Simulation summary

compound	symmetry	theory	remark	E_mix (ref. NiCu₈ and NiRu₈, both I4/mmm) [meV/atom]
NiCu₂Ru₆	Immm	vdW-DF3-opt1	doubtful: it includes the strain energy of another functional's geometry	50.50